First-principles data

According to PBEsol, tetragonal ScHfRuCo [P4mm] (remark: doubtful) has a net magnetic moment of 0.05 μB/atom. According to r²SCAN, monoclinic Ti2Fe3Pt4 [C2/m] has a net magnetic moment of 0.95 μB/atom. At the HSE06 level, Cs3RbRhO4 [Cm] shows a net magnetic moment of 0.33 μB/atom. According to HSE06, the (10-11) face of rhombohedral TiPt2Al4 [R-3m] (10.9 Å film) has a net magnetic moment of 0.15 μB/atom. At the LDA level, tetragonal CoNi3 [P4/mmm] shows a net magnetic moment of 0.86 μB/atom. Experimentally, Co0.25Ni0.75 (alloy, fcc, Fm-3m) has a saturation moment per atom of 0.876 μB (298 K). At the r²SCAN+rVV10 level, trigonal MnS2 (manganese disulfide) [P-3m1] shows a net magnetic moment of 1.00 μB/atom. At the r²SCAN level, the (010) face of monoclinic Cu3O2F2 [P21/c] (6.0 Å film) (remark: doubtful: two programs disagree under PBEsol) shows a net magnetic moment of 0.43 μB/atom. According to HSE06, the (11-20) face of rhombohedral VSnO2 [R-3m] (6.1 Å film) has a net magnetic moment of 0.44 μB/atom.